Simulation summary

crystal & symmetry & system & functional & remark & emission bandwidth at 0 K for hole capture by a center of charge +1 [eV] \\
\hline
IGZO & P2/m & Hf_In-V_O pair, with cation ordering, the In site having 6 O at 2.19 Å on average and the O site 1 Ga + 3 In at 2.15 Å on average, spin moment 1 μB at charge +2 and 0 μB at charge +1, metastable form taken at charge +1 & DD-r2SCAN & one charge is never the lowest (negative U); the pair isn't bound at some charges; such values missed their lab check & 0.46 \\